At the TASK level, an O vacancy with added H near the interface of orthorhombic Hf0.5Zr0.5O2(100) on amorphous Al2O3 (0.7 Å into the amorphous Al2O3 from interface 1) (remark: one site in one model; one charge is only metastable; the passivant doesn't stay bonded at the defect; the same calculation in HSE06 missed its lab check) shows a transition level above valence band of orthorhombic Hf0.5Zr0.5O2 (+2/+1) of 0.45 eV.

At the DFT-r2SCAN level, an O vacancy with added N near the interface of orthorhombic Hf0.5Zr0.5O2(100) on amorphous SiO2 (0.3 Å into the orthorhombic Hf0.5Zr0.5O2 from interface 1) (remark: one site in one model; a metastable level in HSE06; the passivant doesn't stay bonded at the defect; includes a wider rearrangement of the stack; its depth differs with its charge; the same calculation in HSE06 missed its lab check) shows a transition level above valence band of orthorhombic Hf0.5Zr0.5O2 (+5/+4) of 1.23 eV.